1. LiAgPb2I6 in R3: DFT-HSE06 theoretical smallest direct gap 3.280 eV
2. RbAuC₂ in P4/mmm: DFT-PBEsol theoretical smallest direct gap 2.013 eV
3. CaB2GeO6 in R-3: GW (G₀W₀@r2SCAN) theoretical smallest direct gap 7.926 eV
4. Ga₂Al₂BP₅ in R3m, ε_biax = +1.5% in the (101̄0) plane: mBEEF theoretical smallest direct gap 1.196 eV